ErLi2Au3 (space group P4/mmm), on the lattice of LaLi2Au3 by LDA → density of states within about 0.2 eV of the Fermi level 2.846 states/eV per atom, spin polarisation near the Fermi level -89.93 %, largest spin moment on one atom 2.381 μB
Ni5Co2Sn (space group I4/mmm) by HSE06 → density of states within about 0.2 eV of the Fermi level 0.371 states/eV per atom, spin polarisation near the Fermi level -35.88 %, largest spin moment on one atom 2.265 μB
NpAu2Ge2 (space group I4/mmm) by HSE06 (remark: not the ground state; doubtful: the cells may be in different spin or electronic states, so their differences needn't come from the stated change) → net moment 0.82 μB per atom
baddeleyite-type TiO2 (space group P21/c), +3% uniaxial strain along [010] by HSE06 → calculated band gap 3.73 eV [expt.: unstrained TiO2 (tetragonal): band gap = 3.1 eV]
Ti2NbMo5 (space group P42/mmc) by optB88-vdW (remark: doubtful: it includes the strain energy of another functional's geometry) → energy relative to the I4/mmm order -1.096 meV/atom
TiWCo9Cu (space group R3m) by SevenNet-0 (machine-learned potential) → bulk modulus 204 GPa
Sc8Si (space group I4/mmm), on the lattice of Hf8Si by MACE-MPA-0 (machine-learned potential) → shear modulus (Hill average) 34.79 GPa, Young's modulus (Hill average) 90.42 GPa, elastic constant C11 108.0 GPa, elastic constant C12 36.86 GPa, elastic constant C13 73.12 GPa, elastic constant C33 120.2 GPa
ZrNbGa4 (space group P6/mmm) by r2SCAN → density of states within about 0.2 eV of the Fermi level 0.896 states/eV per atom
ordered Mg2Sn0.5Si0.5O4 (space group P3m1), +2% uniaxial strain along [1-100] by r2SCAN → lattice constant a 6.087 Å, lattice constant c 5.009 Å, density 3.907 g/cm³, mean distance to the nearest neighbour 1.858 Å, shortest distance from O to its first shell of neighbours 1.646 Å, longest distance from O to its first shell of neighbours 2.138 Å
La3In3Se2S4 (space group P1) by PBE0 → calculated band gap 2.23 eV
NaLi2Rh3Te6 (space group R-3) by SCAN0 → calculated smallest direct gap 1.651 eV
CaMnF6 (space group P312) by SCAN → energy of formation -3.28 eV per atom
palmierite-type strontium orthovanadate, -0.75% uniaxial strain along [1-100] by HSE06 → calculated band gap 5.24 eV [expt.: unstrained Sr3V2O8 (rhombohedral, R-3m): optical gap = 3.85 eV (fundamental absorption boundary, optical absorption)]
A15 elemental iron by PBEsol → net moment 2.06 μB per atom [expt.: Fe (phase not stated): saturation moment per atom = 2.22 μB (bulk crystalline)]
NbSe2 (niobium(IV) selenide) (space group Pa-3) by r²SCAN+D3(BJ) → transverse speed of sound in a polycrystal 2.319 km/s, elastic Debye temperature 279.5 K [expt.: NbSe2 (P63/mmc): Debye temperature = 210 K]
Ta3W2Ru (space group Cmmm) by PBEsol → energy of formation -0.22 eV per atom
ordered Si0.375Ge0.625 (space group R3m), +3% biaxial strain in the (0001) plane by HSE06 → volume 22.8 Å³ per atom
ordered Mg0.5Zn0.5O (space group Pna21) by PBEsol+D3(BJ) (remark: doubtful: it includes the strain energy of another functional's geometry) → energy of formation -2.08 eV per atom
Sb4TeSe3Cl4 (space group P3m1), -1.6% biaxial strain in the (0001) plane by LDA → mean electron mass 0.19 electron masses
SnGe2Br6 (space group C2/m) by LDA → onset of strong absorption (10 per μm) 2.898 eV, reflectance at 589 nm 24.46 %, refractive index at 589 nm 2.957, extinction coefficient at 589 nm 0.039, refractive index at 193 nm 0.706, extinction coefficient at 193 nm 1.877
C16H6N4O4 (space group P21) by HSE06+D3(BJ) → calculated band gap 2.10 eV
Cs2CuMnI5Cl (space group Fmm2), spins up-up-down by PBEsol+U → net moment 0.13 μB per atom
Cs2ScI5 (space group P4/mmm), -1.5% uniaxial strain along [001] by PET-OMat-S (machine-learned potential) → volume 52.3 Å³ per atom
ordered Cd0.25Mg0.75Se0.5Te0.5 (space group R3m) by MACE-MPA-0 (machine-learned potential) (remark: without LO-TO splitting) → top optical phonon 287 cm⁻¹
YScCS (space group P63mc) by HSE06 → volume 17.1 Å³ per atom
CrIr3 (space group Pm-3m), +2.25% shear strain between [110] and [001] by PBEsol → density of states within about 0.2 eV of the Fermi level 0.709 states/eV per atom, mean Fermi velocity 5.753 10⁵ m/s, spin polarisation near the Fermi level 39.17 %, largest spin moment on one atom 1.502 μB, energy relative to the unstrained cell 6.265 meV/atom, shear stress 6.647 GPa
CdGa4P4S (space group R3m), -0.75% biaxial strain in the (10-10) plane by PBEsol → volume 20.7 Å³ per atom
La2AsBi (space group P4/mmm) by MACE-MPA-0 (machine-learned potential) → elastic constant C44 25.09 GPa, Poisson's ratio (Hill average) 0.226, longitudinal speed of sound in a polycrystal 3.771 km/s, transverse speed of sound in a polycrystal 2.244 km/s, elastic Debye temperature 229.6 K
CoB2SnO6 (space group R-3) by PBEsol → energy of formation -1.90 eV per atom
CrPS4 (chromium phosphorus tetrasulfide), two-dimensional (2D) nanosheet by HSE06 → ionization potential 6.59 eV
ordered Hf0.5Zr0.5Sb0.5P0.5 (space group P-6m2) by PET-MAD-S 1.6 (machine-learned potential) → lowest optical phonon at the zone centre (negative if imaginary) 82.53 cm⁻¹
Fe2Pd6CuAg (space group Cm) by rSCAN → density of states within about 0.2 eV of the Fermi level 0.563 states/eV per atom, spin polarisation near the Fermi level -47.03 %, largest spin moment on one atom 3.278 μB